## a-HfOF$_{2}$, reaction Hf(CO)* + CO(g) → Hf(CO)2* at a top Hf atom (originally bonded to 6 F), 1.39 nm² surface cell
r2SCAN+rVV10 results
remark: not checked against measurements; a state may be metastable; one site of one small amorphous model
ΔE$_{rxn}$ for the ligand-uptake step: -0.33 eV

## a-In–Ga–Zn–O with cation ratio In:Ga:Zn = 1:2:1, In atom (bonded to 5 O; 3.27 Å from the defect) at an O vacancy holding one H (charge +1; as H on metal; the missing O was bonded to 1 In and 2 Ga; nearest metals Ga at 1.8 Å, In at 2.3 Å, Zn at 2.8 Å, Zn at 2.8 Å and Zn at 3.1 Å)
HSE06 on r2SCAN geometries results
remark: such values missed their lab check, which had only other elements; a learned potential made the glass
¹¹⁵In C_Q: -291 MHz

## unsupported 3-cation-layer Hf$_{0.5}$Zr$_{0.5}$O$_{2}$ (101) slab cleaved from the tetragonal P42/nmc phase, Miller indices referred to a 3.6 × 3.6 × 5.2 Å cell, alternating Hf and Zr planes, 4 O each replaced by 2 F per surface per 45 Å² cell
r2SCAN+rVV10 results
remark: not checked against measurements; it may have no barrier to the lower form; only metastable
surface stress f along the 7.16 Å cell axis (f > 0 for tension): -3.25 N/m
surface stress in the in-plane direction orthogonal to the 7.16 Å edge of the surface cell (positive values tensile): -3.43 N/m
absolute value of the shear surface stress τ$_{xy}$ with x parallel to the 7.16 Å lattice vector: 0.02 N/m

## surface reaction CH$_{2}$CH(CH$_{2}$)O_ads → CH$_{2}$CH(CH)O_ads + H_ads on single-crystal Ir(100)
r2SCAN+rVV10//rev-vdW-DF2 results
remark: not checked against measurements
reaction energy with each species adsorbed separately: -0.17 eV

## the gas-phase oxidative addition Rh(MeCp) + CH3CH2I → Rh(C2H5)(MeCp)I
PBE0-D3(BJ)//ωB97X-D3(BJ) results
remark: the same calculation in ωB97M-V missed its lab check on transition metals' reaction enthalpies
enthalpy change of the reaction at 298 K: -267.2 kJ/mol

## VN(100), bare before modification, with each of 6.0 N per nm² replaced by 3 Cl, reaction N(surface) + 3/2 Cl2(g) → 3 Cl(surface) + 1/2 N2(g), 0.67 nm² surface cell
rev-vdW-DF2//r2SCAN+rVV10 results
remark: not checked against measurements; a rebuilt layer, which a real surface needn't reach; its electronic state is in doubt
ΔE$_{r}$ averaged over coverage from 0 to this value: -3.14 eV

## amorphous oxide of Ga and Zn in the atomic ratio 5:1, O atom (neighbours Ga at 1.81 Å (which has 4 O), Ga at 1.83 Å (4 O), Zn at 2.08 Å (5 O); 2.68 Å from the defect) at an O vacancy (charge 0; the missing O was bonded to 3 Ga; nearest metals Ga at 1.6 Å, Ga at 1.7 Å, Ga at 2.3 Å, Ga at 3.2 Å and Ga at 3.3 Å), broadening width 1 eV, energies corrected to reproduce the experimental peak in ZnO
r2SCAN with half a core hole results
remark: such values missed their lab check; a learned potential made the glass; includes a lasting rearrangement of the glass
E$_{peak}$ (O K-edge XAS, peak 5 of 5): 546.7 eV

## parallel bilayer of CaI$_{2}$ sliding from AbC AbC to AbC BcA stacking, registry given bottom first, anions in caps
r2SCAN+rVV10 results
remark: not checked against measurements
interlayer binding energy in AbC AbC stacking: 9.52 meV Å⁻²
sliding energy barrier from AbC AbC stacking: 17.42 meV per unit cell
ΔE$_{b}$/A for sliding out of AbC AbC stacking: 1.003 meV Å⁻²
sliding energy barrier from AbC BcA stacking: 14.21 meV per unit cell
peak shear stress τ$_{max}$, sliding from the AbC AbC stacking: 194 MPa